Calculated properties

Crystal; Symmetry; Case; Method; EA [eV]
triclinic Ag2 O7 W2(100); P-1; O termination above O and O, from the bulk band edges; DFT (r2SCAN); 4.76
cubic BAs(110); F-43m; BAs termination above BAs, from the bulk band edges; hybrid DFT (HSE06); 3.62
triclinic Cu1 Mg2 O8 P2(010); P-1; a half layer of Cu termination above O, from the bulk band edges; hybrid DFT (HSE06); 3.97
delta-GeS2(101); I4_1/acd; S termination above Ge, S, S, GeS and S, from the bulk band edges; hybrid DFT (HSE06); 2.82
tetragonal Ag1 Al2 Cu1 Se4(102); I-42m; Se termination above AgCuAl2Se2, from the bulk band edges; DFT (r2SCAN); 4.23
triclinic Mg2 O7 Ta2(001); P-1; O termination above O and Ta, from the bulk band edges; hybrid DFT (HSE06); 3.32
pseudo-scheelite CsReO4(101); -; O termination above O, Re, O, ReO2, 2 O and Cs, from the bulk band edges; DFT (r2SCAN); 3.96
orthorhombic Ba1 S3 Sn1(001); Pnma; a half layer of S termination above Sn, S, Ba, S, S, Ba, S, Sn and 2 S, from the bulk band edges; hybrid DFT (HSE06); 4.91